Calculated properties

- MoN₃₂Sr₃₂V₇ (P1, #1): r2SCAN formation energy -1.09 eV per atom
- Cu₃IrY₄ (Im-3m, #229): r2SCAN formation energy -0.41 eV per atom